formula & case & method & remark & thermodynamic charge-state transition energy (+2/0) measured from the valence band top of amorphous ZrO₂ [eV] \\
\hline
O vacancy with 2 N in place of 2 O beside it near the interface of amorphous ZrO₂ on amorphous Al₂O₃ & at a depth of 0.1 Å in amorphous Al₂O₃ from interface 1 & TASK & one site in one model; involves a charge at which two N have bonded as N2 or its anion; a nearby site is lower; a lower state of another sort isn't counted; the defect moves or rebonds away from this site; includes a wider rearrangement of the stack; the same calculation in HSE06 missed its lab check & 2.43 \\